Li4SrP2 [R-3m] was studied in G₀W₀@r2SCAN, before the exciton, where its calculated QP gap E_g (G₀W₀, no e–h interaction) equals 2.11 eV.

Within G₀W₀@r2SCAN, before the exciton, lithium gallium sulfide [I-42d, No. 122] is found to have a calculated QP gap E_g (G₀W₀, no e–h interaction) of 4.88 eV.

Within G₀W₀@r2SCAN, before the exciton, Na3Sc2B3O9 [R-3c, No. 167] is found to have a calculated QP gap E_g (G₀W₀, no e–h interaction) of 6.44 eV.

potassium trichlorocadmate [R-3, No. 148] was studied in G₀W₀@r2SCAN, before the exciton, where its calculated QP gap E_g (G₀W₀, no e–h interaction) equals 6.65 eV.